Calculated properties

Within HSE06, a (101) slab of Rb2TeBr6 (space group I4/m, no. 87) (18.6 Å slab) is found to have a VBM depth below vacuum of 6.53 eV.
The (110) surface of AuO (space group P21/c) (14.0 Å film) was studied in HISS, where its VBM depth below vacuum equals 7.07 eV.
A (100) slab of In3Al2Sb5 (space group I-4m2, no. 119) (6.8 Å slab) was studied in LDA, where its VBM depth below vacuum equals 4.83 eV.
Within HSE06, a (10-10) slab of K2HfH6 (space group P-62m, no. 189) (5.4 Å slab) is found to have a VBM depth below vacuum of 4.27 eV.